Computed values

At the PBEsol level, TiRuFeGe (F-43m) shows a lowest q = 0 optical phonon frequency ν_opt (minus sign if imaginary) of 225.1 cm⁻¹.
At the SevenNet-0 (machine-learned potential) level, Cs2GeSeTe (P2_1/m) shows a lowest q = 0 optical phonon frequency ν_opt (minus sign if imaginary) of 19.52 cm⁻¹.
At the MACE-MPA-0 (machine-learned potential) level, Hf6CN5 (C2/m) shows a lowest q = 0 optical phonon frequency ν_opt (minus sign if imaginary) of 88.76 cm⁻¹.
At the PBEsol level, Ga3AlSeTe5 (Cm) shows a lowest q = 0 optical phonon frequency ν_opt (minus sign if imaginary) of 27.23 cm⁻¹.
At the PBEsol level, NiCuAl2 (Fm-3m) shows a lowest q = 0 optical phonon frequency ν_opt (minus sign if imaginary) of 142.1 cm⁻¹.
At the PET-OMAD-S (machine-learned potential) level, BaSrIrGa (R3m) shows a lowest q = 0 optical phonon frequency ν_opt (minus sign if imaginary) of 58.52 cm⁻¹.
According to PBEsol, CaCuBi (P4/nmm) has a lowest q = 0 optical phonon frequency ν_opt (minus sign if imaginary) of 26.13 cm⁻¹.
At the PET-OMAD-S (machine-learned potential) level, CaSc4Ga5 (P4/mmm) shows a lowest q = 0 optical phonon frequency ν_opt (minus sign if imaginary) of 65.27 cm⁻¹.